Computed values

GGA-PBEsol run on CsBrF6 (caesium hexafluorobromate) in R-3m finished: computed band gap = 3.86 eV
GGA-PBEsol run on AlAuNb in I4mm finished: energy of formation = -0.33 eV/atom
GGA-PBEsol run on AlYSi in I41md, neutral Si on the Al site, cell size N_atoms = 30 finished: density of states within about 0.4 eV of the Fermi level = 0.313 states/eV per atom
r2SCAN+D4 run on HgBeS2 (11-20) surface in R3m, 5.6 Å slab finished: computed band gap = 2.06 eV
HISS run on AlAg (001) surface in Fd-3m, 6.0 Å slab (remark: doubtful) finished: density of states within about 0.2 eV of the Fermi level = 0.277 states/eV per atom
optB88-vdW run on Al5Si in P31m, Ge on the Si site, 1-in-12 replacement finished: density of states within about 0.4 eV of the Fermi level = 0.432 states/eV per atom
PET-OMat-S (machine-learned potential) run on NiPtCo5Fe5 in Imm2, neutral Fe vacancy (site 4 of 5), 24-site supercell, all Δμ = 0 relative to the elemental phases finished: defect formation energy = 1.78 eV
PBEsol+DMFT run on NaBTiO4 (100) surface in I-4, 4.9 Å slab finished: computed band gap = 5.34 eV
HSE run on GdVO4 in I41/a finished: computed widest gap near the Fermi level = 4.396 eV, computed gap between filled and empty levels = 4.396 eV, largest spin moment on one atom = 6.845 μB
PET-OMAD-S (machine-learned potential) run on SrGaSb in Pnma, (100) surface, 12.1 Å film finished: surface energy = 0.80 J/m2
HSEsol run on Ti2VMo5N4 in Pmm2, neutral Ti-on-Mo antisite (site 1 of 5), 24-atom cell finished: density of states within about 0.4 eV of the Fermi level = 0.384 states/eV per atom
HSE06@PBE run on matlockite-type BaFI in P4/nmm, (100) surface, 6.9 Å film finished: computed smallest direct gap = 4.079 eV